Computed values

Cr_S defect in a free-standing 2H-WS2 monolayer was studied in r2SCAN+rVV10 (remark: not checked against measurements), where its formation energy when neutral (from bcc Cr and α-S) equals 4.17 eV.
Within RPBE//rev-vdW-DF2, the reaction C2H6* → 2 CH3* on Si/Ti-terminated C54-TiSi2(131) (axes a < b < c) is found to have an activation barrier from the adsorbed reactant of 2.52 eV and an energy of the transition state relative to the gas-phase reactant of 2.47 eV.
A lanthanum–oxygen divacancy (V_La–V_O) in rhombohedral lanthanum aluminate (in its lowest form at each charge) was studied in HSEsol (remark: rough, as the host's stress is far from linear; the supercell may bias an open shell's anisotropy; not checked against measurements), where its slope of the formation energy with tensile biaxial strain in the (001) plane (charge 0) equals 38 meV/%, its slope of the formation energy with tensile strain under uniaxial stress along [100] (charge 0, minimum over orientations) equals -18 meV/% and its slope of the formation energy with tensile strain under uniaxial stress along [100] (charge 0, maximum over orientations) equals 54 meV/%.
HCHO* dissociation to CH2* + O* at the (10-15) surface of ruthenium was studied in rev-vdW-DF2 (remark: not checked against measurements), where its reaction energy (each species adsorbed separately) equals -0.94 eV.
Within LDA on r2SCAN+rVV10 geometries, a free-standing (010) slab of polar orthorhombic (Pca21) Hf0.5Zr0.5O2 with 2 cation layers (polar axis c, Hf and Zr in alternate planes, with 2 × (O replaced by 2 F) on each face per 27 Å² cell) (remark: not checked against measurements) is found to have an energy of the crystal that it was cut from relative to the bulk monoclinic (P21/c) phase of 43.3 meV per cation.
Within detailed balance with unit sticking on RPBE//rev-vdW-DF2, NiCl2 adsorbed on Al/Ni-terminated NiAl(110) (remark: the same calculation in rev-vdW-DF2 missed its lab check on binding energies) is found to have a log10 of the desorption rate constant in s⁻¹ (200 °C) of -4.0, a log10 of the desorption rate constant in s⁻¹ (300 °C) of -0.4 and a log10 of the desorption rate constant in s⁻¹ (400 °C) of 2.1.
Within detailed balance with unit sticking on optB88-vdW//rev-vdW-DF2, Al(N(CH3)2)I2 on the Al/Sc-terminated Al3Sc(111) surface (remark: the same calculation in rev-vdW-DF2 missed its lab check on binding energies) is found to have a log10 of the desorption rate constant in s⁻¹ (200 °C) of -7.4, a log10 of the desorption rate constant in s⁻¹ (300 °C) of -3.0 and a log10 of the desorption rate constant in s⁻¹ (400 °C) of 0.0.
An O atom (bonded to 2 Ga and 1 Zn; 3.02 Å from the defect) at interstitial H (charge -1; as H on metal; nearest metals Ga at 1.7 Å, Ga at 1.8 Å, Ga at 3.2 Å, Ga at 3.3 Å and Ga at 3.6 Å) in amorphous Ga-Zn oxide (Ga:Zn = 2:1) was studied in r²SCAN (remark: not checked against measurements; a learned potential made the glass; usually not the lowest form at this charge; includes a lasting rearrangement of the glass; without the cell's charged background, about 0.2 eV higher per unit of positive charge; with the core hole its sign may differ), where its initial-state O 1s binding-energy shift (relative to its element's mean in the defect-free film) equals -0.01 eV and its initial-state O 1s binding-energy shift (relative to the same atom without the defect) equals -0.22 eV.